Relaxed structures from a DFT study of MoBr4 adsorbed on Si-terminated tetragonal MoSi2(112) precovered with 19.4 Mo per nm²

They can include metastable forms and reference structures, such as a clean host or a free molecule. Learned potentials proposed many of the starting structures, and made any amorphous part.

A slab (Br4Mo49Si60), relaxed in rev-vdW-DF2 with the first 48 atoms held:
113
Lattice="12.8556 0 0 -3.222 9.6417 0 0 0 27.5" pbc="T T F"
Si 3.178 3.18 6
Si 9.606 3.18 6
Si -0.039 6.394 6
Si 6.389 6.394 6
Si 3.172 9.608 6
Si 9.6 9.608 6
Si 5.609 2.397 6.673
Si 12.036 2.397 6.673
Si 2.392 5.611 6.673
Si 8.82 5.611 6.673
Si -0.825 8.825 6.673
Si 5.603 8.825 6.673
Mo 1.581 1.583 7.321
Mo 8.009 1.583 7.321
Mo 4.793 4.797 7.321
Mo 11.22 4.797 7.321
Mo 1.576 8.011 7.321
Mo 8.004 8.011 7.321
Si 3.982 0.769 7.968
Si 10.41 0.769 7.968
Si 0.765 3.983 7.968
Si 7.193 3.983 7.968
Si 3.977 7.197 7.968
Si 10.404 7.197 7.968
Si 3.196 3.199 8.641
Si 9.624 3.199 8.641
Si -0.02 6.413 8.641
Si 6.407 6.413 8.641
Si 3.191 9.627 8.641
Si 9.619 9.627 8.641
Mo 5.597 2.385 9.289
Mo 12.024 2.385 9.289
Mo 2.38 5.599 9.289
Mo 8.808 5.599 9.289
Mo -0.836 8.813 9.289
Mo 5.591 8.813 9.289
Si 1.57 1.571 9.937
Si 7.997 1.571 9.937
Si 4.781 4.785 9.937
Si 11.209 4.785 9.937
Si 1.564 7.999 9.937
Si 7.992 7.999 9.937
Si 4 0.787 10.609
Si 10.428 0.787 10.609
Si 0.784 4.001 10.609
Si 7.212 4.001 10.609
Si 3.995 7.215 10.609
Si 10.423 7.215 10.609
Mo 3.199 3.193 11.271
Mo 9.602 3.176 11.272
Mo -0.033 6.417 11.283
Mo 6.404 6.408 11.289
Mo 3.178 9.603 11.292
Mo 9.609 9.627 11.273
Si 5.602 2.368 11.917
Si 12.012 2.398 11.893
Si 2.38 5.602 11.937
Si 8.804 5.576 11.926
Si -0.841 8.819 11.918
Si 5.588 8.817 11.908
Si 1.581 1.625 12.544
Si 11.197 4.791 12.541
Si 8.005 1.563 12.62
Si 4.821 4.802 12.564
Si 1.577 8.014 12.605
Si 8.046 8.008 12.575
Mo 0.747 4.022 13.141
Mo 10.437 0.792 13.216
Mo 7.228 3.961 13.206
Mo 4.006 7.201 13.226
Mo 10.416 7.206 13.185
Mo 3.985 0.796 13.256
Si 3.26 3.258 13.935
Si -0.064 6.394 13.908
Si 6.425 6.415 13.913
Si -0.003 0.03 13.954
Si 3.124 9.565 14.044
Si 9.544 3.1 14.089
Si -0.764 2.501 14.508
Si 5.811 8.86 14.549
Si 5.607 2.368 14.583
Si 8.868 5.694 14.631
Si -0.8 8.995 14.601
Si 2.65 5.721 14.794
Mo 1.603 1.845 15.098
Mo 11.126 4.729 15.108
Mo 4.967 4.801 15.125
Mo 1.515 8.017 15.25
Mo 8.164 8.047 15.187
Mo 7.964 1.407 15.329
Mo 7.421 3.943 15.945
Mo 0.756 4.554 15.876
Mo -1.925 7.219 15.938
Mo 10.698 0.802 15.985
Mo 4.182 7.604 15.996
Mo 3.847 0.862 16.197
Mo 6.775 6.342 16.546
Mo 0.715 0.021 16.556
Mo 2.976 3.668 16.649
Mo 6.393 0.153 17.017
Mo 9.765 3.208 16.982
Mo 5.605 2.516 17.093
Mo -0.69 2.766 17.07
Mo 6.013 8.938 17.202
Mo 9.34 5.731 17.286
Mo 1.819 6.407 17.319
Mo -0.266 8.48 17.392
Mo 4.149 5.682 17.592
Mo -1.107 5.359 17.77
Br 7.517 7.194 18.903
Br 4.162 3.372 19.144
Br 7.724 0.074 19.22
Br 0.357 6.928 19.477

A slab (Br4Mo49Si60), relaxed in rev-vdW-DF2 with the first 48 atoms held:
113
Lattice="12.8556 0 0 -3.222 9.6417 0 0 0 27.5" pbc="T T F"
Si 3.178 3.18 6
Si 9.606 3.18 6
Si -0.039 6.394 6
Si 6.389 6.394 6
Si 3.172 9.608 6
Si 9.6 9.608 6
Si 5.609 2.397 6.673
Si 12.036 2.397 6.673
Si 2.392 5.611 6.673
Si 8.82 5.611 6.673
Si -0.825 8.825 6.673
Si 5.603 8.825 6.673
Mo 1.581 1.583 7.321
Mo 8.009 1.583 7.321
Mo 4.793 4.797 7.321
Mo 11.22 4.797 7.321
Mo 1.576 8.011 7.321
Mo 8.004 8.011 7.321
Si 3.982 0.769 7.968
Si 10.41 0.769 7.968
Si 0.765 3.983 7.968
Si 7.193 3.983 7.968
Si 3.977 7.197 7.968
Si 10.404 7.197 7.968
Si 3.196 3.199 8.641
Si 9.624 3.199 8.641
Si -0.02 6.413 8.641
Si 6.407 6.413 8.641
Si 3.191 9.627 8.641
Si 9.619 9.627 8.641
Mo 5.597 2.385 9.289
Mo 12.024 2.385 9.289
Mo 2.38 5.599 9.289
Mo 8.808 5.599 9.289
Mo -0.836 8.813 9.289
Mo 5.591 8.813 9.289
Si 1.57 1.571 9.937
Si 7.997 1.571 9.937
Si 4.781 4.785 9.937
Si 11.209 4.785 9.937
Si 1.564 7.999 9.937
Si 7.992 7.999 9.937
Si 4 0.787 10.609
Si 10.428 0.787 10.609
Si 0.784 4.001 10.609
Si 7.212 4.001 10.609
Si 3.995 7.215 10.609
Si 10.423 7.215 10.609
Mo 3.186 3.18 11.271
Mo 9.611 3.189 11.266
Mo -0.03 6.407 11.286
Mo 6.4 6.396 11.265
Mo 3.179 9.613 11.283
Mo 9.604 9.627 11.281
Si 5.602 2.375 11.898
Si 12.018 2.394 11.925
Si 2.375 5.587 11.94
Si 8.799 5.605 11.916
Si -0.839 8.813 11.936
Si 5.583 8.804 11.899
Si 11.216 4.819 12.527
Si 8.01 8.02 12.537
Si 1.581 1.605 12.598
Si 8.022 1.565 12.587
Si 4.801 4.78 12.573
Si 1.6 8.026 12.604
Mo 4.007 0.792 13.209
Mo 10.424 0.794 13.196
Mo 0.783 4.017 13.241
Mo 7.235 3.998 13.19
Mo 4 7.186 13.188
Mo 10.405 7.248 13.228
Si 12.833 0 13.956
Si 3.192 3.204 13.953
Si 9.569 3.171 13.957
Si 0.021 6.439 13.976
Si 6.379 6.404 13.954
Si 3.19 9.562 14.023
Si 5.808 2.377 14.492
Si 5.623 8.823 14.496
Si 12.014 2.495 14.617
Si 8.786 5.694 14.649
Si -0.807 8.868 14.641
Si 2.385 5.608 14.708
Mo 11.181 4.933 15.038
Mo 7.972 8.096 15.116
Mo 4.978 4.689 15.155
Mo 8.073 1.435 15.292
Mo 1.507 1.693 15.252
Mo 1.58 8.092 15.252
Mo 3.983 1.285 15.899
Mo 10.605 0.802 16.009
Mo 7.562 3.882 15.996
Mo 4.212 7.039 16.02
Mo 10.309 7.281 16.103
Mo 0.68 4.096 16.166
Mo 10.289 3.186 16.617
Mo 0.198 0.039 16.702
Mo 7.015 6.229 16.711
Mo 3.162 4.041 16.755
Mo -0.221 6.529 16.761
Mo 3.177 9.549 16.884
Mo 5.78 8.828 17.046
Mo 5.839 2.399 17.065
Mo -0.364 9.026 17.11
Mo 9.479 5.438 17.449
Mo -0.308 2.256 17.505
Mo 2.051 6.277 17.468
Mo 4.699 6.479 18.24
Br 4.644 3.76 18.97
Br 7.751 6.261 19.242
Br 4.483 9.003 19.264
Br 2.343 6.271 19.96

A slab (Br4Mo49Si60), relaxed in rev-vdW-DF2 with the first 48 atoms held:
113
Lattice="12.8556 0 0 -3.222 9.6417 0 0 0 27.5" pbc="T T F"
Si 3.178 3.18 6
Si 9.606 3.18 6
Si -0.039 6.394 6
Si 6.389 6.394 6
Si 3.172 9.608 6
Si 9.6 9.608 6
Si 5.609 2.397 6.673
Si 12.036 2.397 6.673
Si 2.392 5.611 6.673
Si 8.82 5.611 6.673
Si -0.825 8.825 6.673
Si 5.603 8.825 6.673
Mo 1.581 1.583 7.321
Mo 8.009 1.583 7.321
Mo 4.793 4.797 7.321
Mo 11.22 4.797 7.321
Mo 1.576 8.011 7.321
Mo 8.004 8.011 7.321
Si 3.982 0.769 7.968
Si 10.41 0.769 7.968
Si 0.765 3.983 7.968
Si 7.193 3.983 7.968
Si 3.977 7.197 7.968
Si 10.404 7.197 7.968
Si 3.196 3.199 8.641
Si 9.624 3.199 8.641
Si -0.02 6.413 8.641
Si 6.407 6.413 8.641
Si 3.191 9.627 8.641
Si 9.619 9.627 8.641
Mo 5.597 2.385 9.289
Mo 12.024 2.385 9.289
Mo 2.38 5.599 9.289
Mo 8.808 5.599 9.289
Mo -0.836 8.813 9.289
Mo 5.591 8.813 9.289
Si 1.57 1.571 9.937
Si 7.997 1.571 9.937
Si 4.781 4.785 9.937
Si 11.209 4.785 9.937
Si 1.564 7.999 9.937
Si 7.992 7.999 9.937
Si 4 0.787 10.609
Si 10.428 0.787 10.609
Si 0.784 4.001 10.609
Si 7.212 4.001 10.609
Si 3.995 7.215 10.609
Si 10.423 7.215 10.609
Mo 6.394 6.404 11.25
Mo 3.182 3.195 11.284
Mo 9.614 3.186 11.273
Mo -0.03 6.4 11.301
Mo 3.18 9.6 11.291
Mo 9.613 9.625 11.276
Si 5.597 2.377 11.896
Si 12.027 2.394 11.921
Si 2.372 5.599 11.938
Si 8.815 5.603 11.89
Si -0.831 8.809 11.935
Si 5.579 8.808 11.91
Si 8.013 8.032 12.502
Si 1.592 1.598 12.604
Si 8.011 1.571 12.577
Si 4.807 4.786 12.565
Si 11.219 4.804 12.6
Si 1.579 8.011 12.624
Mo 7.231 3.998 13.13
Mo 4 0.796 13.188
Mo 10.424 0.808 13.196
Mo 0.778 4.011 13.222
Mo 4.002 7.196 13.246
Mo 10.421 7.22 13.225
Si 0.012 0.01 13.941
Si 6.394 6.422 13.902
Si 9.583 3.134 13.96
Si 3.189 3.199 14.009
Si 3.173 9.577 14.005
Si -0.065 6.391 14.081
Si 5.806 2.425 14.516
Si 8.791 5.732 14.469
Si -0.817 2.478 14.614
Si 5.6 8.811 14.562
Si 2.546 5.635 14.699
Si -0.786 8.833 14.679
Mo 8 8.14 15.031
Mo 8.048 1.467 15.248
Mo 1.524 1.641 15.229
Mo 5.021 4.731 15.155
Mo 11.085 4.79 15.248
Mo 1.613 8.033 15.256
Mo 4.033 1.148 15.894
Mo 7.624 4.046 15.906
Mo 10.48 0.841 15.99
Mo 0.846 4.209 15.996
Mo 4.327 7.04 16.107
Mo 10.267 7.239 16.11
Mo 7.229 6.383 16.606
Mo -0.003 0.041 16.717
Mo 9.884 3.197 16.833
Mo 3.231 3.947 16.763
Mo -0.216 6.541 16.822
Mo 3.151 9.575 16.793
Mo 6.025 2.645 17.069
Mo 5.749 8.84 17.136
Mo -0.474 2.55 17.235
Mo -0.742 9.047 17.217
Mo 2.217 6.377 17.352
Mo 9.445 5.506 17.618
Mo 4.399 0.915 18.217
Br 0.788 0.992 19.055
Br 4.463 3.429 19.116
Br 7.667 0.078 19.167
Br 0.898 7.956 19.18

A slab (Br4Mo49Si60), relaxed in rev-vdW-DF2 with the first 48 atoms held:
113
Lattice="12.8556 0 0 -3.222 9.6417 0 0 0 27.5" pbc="T T F"
Si 3.178 3.18 6
Si 9.606 3.18 6
Si -0.039 6.394 6
Si 6.389 6.394 6
Si 3.172 9.608 6
Si 9.6 9.608 6
Si 5.609 2.397 6.673
Si 12.036 2.397 6.673
Si 2.392 5.611 6.673
Si 8.82 5.611 6.673
Si -0.825 8.825 6.673
Si 5.603 8.825 6.673
Mo 1.581 1.583 7.321
Mo 8.009 1.583 7.321
Mo 4.793 4.797 7.321
Mo 11.22 4.797 7.321
Mo 1.576 8.011 7.321
Mo 8.004 8.011 7.321
Si 3.982 0.769 7.968
Si 10.41 0.769 7.968
Si 0.765 3.983 7.968
Si 7.193 3.983 7.968
Si 3.977 7.197 7.968
Si 10.404 7.197 7.968
Si 3.196 3.199 8.641
Si 9.624 3.199 8.641
Si -0.02 6.413 8.641
Si 6.407 6.413 8.641
Si 3.191 9.627 8.641
Si 9.619 9.627 8.641
Mo 5.597 2.385 9.289
Mo 12.024 2.385 9.289
Mo 2.38 5.599 9.289
Mo 8.808 5.599 9.289
Mo -0.836 8.813 9.289
Mo 5.591 8.813 9.289
Si 1.57 1.571 9.937
Si 7.997 1.571 9.937
Si 4.781 4.785 9.937
Si 11.209 4.785 9.937
Si 1.564 7.999 9.937
Si 7.992 7.999 9.937
Si 4 0.787 10.609
Si 10.428 0.787 10.609
Si 0.784 4.001 10.609
Si 7.212 4.001 10.609
Si 3.995 7.215 10.609
Si 10.423 7.215 10.609
Mo 3.188 3.186 11.275
Mo 9.607 3.19 11.274
Mo -0.028 6.4 11.27
Mo 6.398 6.402 11.273
Mo 3.183 9.615 11.294
Mo 9.603 9.617 11.275
Si 5.595 2.387 11.908
Si 12.02 2.386 11.917
Si 2.378 5.585 11.926
Si 8.802 5.606 11.919
Si -0.843 8.803 11.919
Si 5.594 8.81 11.911
Si 1.585 1.597 12.57
Si 8.017 1.583 12.598
Si 4.805 4.794 12.564
Si 11.22 4.807 12.553
Si 1.593 8.01 12.569
Si 8.003 8.009 12.574
Mo 3.995 0.789 13.177
Mo 10.432 0.797 13.208
Mo 0.778 3.999 13.213
Mo 7.217 4.026 13.233
Mo 4.009 7.194 13.21
Mo 10.425 7.217 13.224
Si 9.587 3.197 13.942
Si 0.003 6.41 13.947
Si 9.61 9.626 13.926
Si 3.188 3.201 14.015
Si 6.381 6.393 13.996
Si 3.167 9.589 13.966
Si 5.758 2.432 14.528
Si -0.813 2.473 14.645
Si 2.481 5.63 14.615
Si -0.779 8.852 14.605
Si 5.643 8.887 14.565
Si 8.798 5.672 14.693
Mo 11.218 4.881 15.102
Mo 1.568 1.62 15.166
Mo 8.037 1.56 15.225
Mo 4.856 4.717 15.182
Mo 1.586 7.987 15.154
Mo 8.009 8.095 15.153
Mo 4.072 1.052 15.858
Mo 10.526 0.839 16.02
Mo 0.831 4.165 16.027
Mo 4.244 7.177 15.978
Mo -2.401 7.289 16.046
Mo 7.331 3.995 16.104
Mo 0.245 0.064 16.615
Mo 10.041 3.241 16.577
Mo 3.192 9.526 16.625
Mo 6.746 6.448 16.733
Mo -0.041 6.517 16.8
Mo 3.083 3.337 16.925
Mo -0.366 8.96 17.133
Mo 5.736 9.035 17.172
Mo -0.34 2.39 17.288
Mo 5.851 2.371 17.263
Mo 9.229 5.566 17.33
Mo 2.389 6.159 17.282
Mo 4.941 4.955 17.769
Br 7.412 0.765 18.924
Br 7.653 6.533 19.208
Br 4.235 2.867 19.329
Br 3.488 6.37 19.576
